## C (space group Fd-3m), Al on C's site next to N on C's site, charge -2, Cs symmetry
r²SCAN results
⟨d(N–C)⟩ (defect N, 2 neighbors, 96-site cell, 1 k-point): 1.352 Å
total spin magnetic moment: 0 Bohr magnetons